Crystal; Theory; Remark; Result
AlF3(01-12) [R-3c]/NiSi(001) [Pnma]; r²SCAN+rVV10; this method missed its lab check; electronic permittivity of the film along the normal 1.98
Nb3Te4(10-10) [P63/m]/Ba3W2O9(11-20) [R-3c]; r²SCAN+rVV10; -; "shortest distance across 1.83 Å; interface dipole 2.60 eV"
Pmc21 ScAlN2(100) [wurtzite (11-20)] on P-4m2 CdZnTe2(100) [zincblende (110)]; r²SCAN+rVV10; -; "work of separation 0.73 J/m²; shortest distance across 2.18 Å; interface dipole -2.02 eV"
CaBr2(110) [Pnnm]/Cu2CdSiS4(110) [Pmn21] stack; r²SCAN+rVV10 with HSE06 band edges; -; "valence offset (film less substrate) -2.02 eV; conduction offset (film less substrate) 1.51 eV"
zircon-structured HfSiO4(101) covered by Cu3Au(111); r²SCAN+rVV10; -; spacing 2.29 Å
Rh(100) [Fm-3m]/InGaO3(11-20) [P63/mmc]; r²SCAN+rVV10; this method failed a lab check: work of separation; work of separation 2.09 J/m²
amorphous SiO2/largely crystalline HfO2 stack with an La–Ac oxide layer, 75% La and 25% Ac; r²SCAN; a learned potential made the glass; "threshold shift -0.598 V; added thickness 3.039 Å; energy per cation from its crystalline oxide -0.553 eV"
Bi3Zr deposited on a-HfO2; r²SCAN; a learned potential made the glass; "work function of the parted electrode 3.828 eV; unrelaxed work of separation 0.924 J/m²"